We ran DD-PBE0 on HSE06 geometries on a barium–lithium defect pair (Ba_Hf–Li_i) in monoclinic HfO2 [P21/c] (charge 0, spin 1/2, about C1 symmetry, nucleus: O with 1 O at 2.06 Å and 3 Hf at 2.13 to 2.30 Å, with the most spin) (remark: this charge is never the stable one) and found that its isotropic ¹⁷O hyperfine coupling a is -74.6 MHz, its axial ¹⁷O hyperfine coupling b (A∥ = a + 2b) is -97.7 MHz, its quadrupole coupling eQVzz/h of ¹⁷O is -8.70 MHz and its net spin on the atom (in its Voronoi cell) is 0.593 electrons.